intermetallic Mn2NiPt9 in P-3m1, biaxially strained by +1.6% in the (0001) plane by PET-OMat-S (machine-learned potential) => energy relative to the unstrained cell 7.378 meV/atom, mean in-plane stress, positive in tension 4.841 GPa
GaSiO3 in P-31m, [0001]–[11-20] shear strain: +2.25% by BEEF-vdW => energy relative to the unstrained cell 0.819 meV/atom, shear stress 0.890 GPa
gallium telluride Ga2Te5 in I4/m, +2.4% strain applied along the [001] axis by r2SCAN meta-GGA => energy relative to the unstrained cell 3.460 meV/atom, uniaxial stress, positive in tension 1.415 GPa
Li3ClI2 in Imm2, biaxially strained by +0.75% in the (001) plane by PET-OMat-S+D3(BJ) (machine-learned potential) => energy relative to the unstrained cell 0.119 meV/atom, mean in-plane stress, positive in tension 0.087 GPa